DFT results

1. hexagonal BaZnPb(10-13) in P63/mmc: r2SCAN+rVV10 E_surf 0.79 J/m^2
2. MnVO4 in Imma, (001) surface: DFT-r2SCAN E_surf 0.38 J/m^2
3. B1 CdS(311): r2SCAN+rVV10 E_surf 0.72 J/m^2
4. orthorhombic CaNiIn2(170) in Cmcm, NSP calculation: DFT-r2SCAN E_surf 0.85 J/m^2
5. Sr3AgZn in P21/m, (001) surface: DFT-PBEsol E_surf 0.48 J/m^2
6. rhombohedral Ti3N(10-10) in R-3c: DFT-r2SCAN E_surf 2.48 J/m^2
7. orthorhombic Ti3IrO(130) in Cmcm: DFT-r2SCAN E_surf 1.90 J/m^2
8. triclinic Cu2InAlSe3S(1-10) in P1: DFT-r2SCAN E_surf 0.46 J/m^2